DFT results

monoclinic ordered AgTe0.5Se1.5 (Cc) / r²SCAN+rVV10 / states at Fermi level with spin-orbit coupling: 0.07 per eV per atom